Computed values

post-perovskite PtCaO3, applied [100]–[010] shear of +0.75%; DFT-r2SCAN (remark: doubtful: the differences between the cells may be largely numerical noise or rounding); mean electron effective mass: 1.08 m_e
CoHgC4N4Se4 (space group I-4); DFT-PBEsol (remark: doubtful: it relaxed to a cell whose proportions differ from the given one's by over 8%); mean electron effective mass: 2.35 m_e
C2H4O2SSe (space group Pc); TM; mean electron effective mass: 1.02 m_e
GeSeTe (space group P1); r²SCAN+rVV10; mean electron effective mass: 0.41 m_e